Simulation summary

HSE06 on r²SCAN+rVV10 geometries predicts that monolayer HfS2 on a polar monolayer of α-In2Se3-type Ga2S3 (1×1 on 1×1 cells, the polar layer strained to fit, the polar layer's dipole away from HfS2, which lies on its sixfold side) (remark: not checked against measurements) has a HfS2 VB edge position relative to E_vac below the polar layer of -5.419 eV, a conduction band offset ΔEc (HfS2 minus polar layer) of -0.147 eV and a conduction band minimum of HfS2 relative to the vacuum level below the polar layer of -3.373 eV.